DFT results

[PET-OMat-S (machine-learned potential)] CoNiSn2 (space group P4/mmm): polycrystalline shear modulus in the Voigt-Reuss-Hill approximation = 8.04 GPa, modulus of elasticity (Hill average) = 23.51 GPa, elastic modulus C11 = 123.9 GPa, elastic modulus C12 = 90.91 GPa, elastic modulus C13 = 97.39 GPa, elastic modulus C33 = 124.5 GPa